DFT results

With DFT (r2SCAN), we obtain for the F-43m GaAs host with magnesium incorporated at 3.7% of the gallium lattice positions (8.1×10²⁰ cm⁻³) (neutral dopants in a periodic supercell, undoped r2SCAN lattice parameters, without SOC) (remark: not checked against measurements) a VBM position above EF in the charged, jellium-compensated undoped cell with the same hole count of 0.251 eV.

With r²SCAN ΔSCF on r²SCAN+rVV10 geometries, we obtain for a C atom (bonded to H, 2 C and Mg; one of 6 alike) of intact adsorbed MgCp2 on amorphous Si3N4 with 4.3 NH2 and 4.3 NH per nm² (coverage 0.86 per nm²) (remark: not checked against measurements; one small patch, and a learned potential made the glass; the surface is metastable, as it has a lower form; partly dissociated, with a bond stretched by over 18%) a ΔBE(C 1s) vs. C bonded to H, 2 C and Mg in MgCp2(g) of -2.35 eV, an initial-state part of the C 1s shift (relative to C bonded to H, 2 C and Mg in gaseous MgCp2) of -1.40 eV and a final-state (screening) part of the C 1s shift (relative to C bonded to H, 2 C and Mg in gaseous MgCp2) of -0.95 eV.

With r²SCAN ΔSCF on r²SCAN+rVV10 geometries, we obtain for a surface Zn atom (bonded to 3 O, and to Cl of the adsorbate; 3.3 Å below the adsorbate-free surface's top heavy atom) beside reacted GaCl3 (split into Cl2Ga (on O) and Cl (on Zn)) on amorphous InGaZnO4 with 6.9 OH per nm² (coverage 0.86 per nm²) (remark: its lab check passed, but had no case like this; one small patch, and a learned potential made the glass; the surface is metastable, as it has a lower form; other products may be lower) a Zn 2p3/2 relative binding energy (substrate line set to zero) of 0.26 eV, an initial-state contribution to the substrate-referenced zinc 2p3/2 binding-energy shift of 0.22 eV and a core-hole screening contribution to the Zn 2p3/2 BE shift relative to the substrate signal of 0.04 eV.

Calculations on GaP (F-43m, #216) (under uniaxial tension along [110], all other stress components relaxed) with DFT (r2SCAN) yield a strain perpendicular to both the pulling direction and [001] at 1% axial extension of 0.0 %, a strain perpendicular to both the pulling direction and [001] at 2.5% axial extension of 0.0 %, a strain perpendicular to both the pulling direction and [001] at 5% axial extension of 0.0 %, a strain perpendicular to both the pulling direction and [001] at 7.5% axial extension of 0.0 %, a strain perpendicular to both the pulling direction and [001] at 10% axial extension of 0.0 % and a strain perpendicular to both the pulling direction and [001] at 12.5% axial extension of 0.0 %.

Calculations on the reaction Si-CH3 + NH3 → Si-NH2 + CH4 of one molecule with one Si-CH3 bond in amorphous carbon-doped silicon oxide (SiCOH) with a methyl/Si molar ratio of unity (represented by Si22C22O33H66) (one typical bond, r = 1.84 Å, θ(Si–C–X) = 109°/111°/113°, nearest neighbors of attacked Si: 3 O and 1 C, of leaving C: 3 H and 1 Si) with rev-vdW-DF2 on r²SCAN+rVV10 geometries (remark: barely checked against measurements; the glass is a bond-switching model; other bonds change too; probably about 0.2 eV too low, to judge by coupled cluster on molecules; includes the molecule's move from another atom, where it may react more easily) yield an activation energy Ea from the lowest-energy pre-reaction state at the bond of 1.80 eV.

With r²SCAN-D4/SMD//B3LYP-D4 with no outer waters and a literature proton hydration energy, we obtain for the acid ionization of [Ga(C2H8N2)(H2O)4]³⁺ in water to H⁺ and the conjugate base [Ga(C2H8N2)(OH)(H2O)3]²⁺ (ligand, in any protonation state: ethylenediamine) (remark: the same calculation in ωB97M-V/SMD missed its lab check; the method's mean absolute error on like measurements is 4.0 log units) an ionisation constant pKa at 25 °C of -1.9.

Calculations on the reaction SiN(C(CH3)(NCH(CH3)2))(CH(CH3)2)* → iPr-amd* + Si* on Si-terminated CoSi2(111) (iPr-amd: N,N'-diisopropylacetamidinate) with r²SCAN+rVV10//rev-vdW-DF2 (remark: not checked against measurements) yield a ΔE of reaction with adsorbates at infinite separation of 0.56 eV.

With DD-RSH-CAM, we obtain for Sn on Al's site in alpha-AlF3 (R-3c) (remark: a charge may not be stable; this method missed its lab check on levels) a ZPL energy for hole capture by the 0 charge state of 10.36 eV, a relaxation energy E_rel (hole capture, initial charge 0) of 2.53 eV, a mean energy of the phonons coupled to hole capture by a centre of charge 0 of 77 meV, a HR factor S, lower limit (h⁺ capture, charge state 0) of 32.7, a classical barrier for nonradiative hole capture in charge state 0 of 6.05 eV and an emission maximum assuming radiative hole capture by a center of charge 0 of 7.83 eV.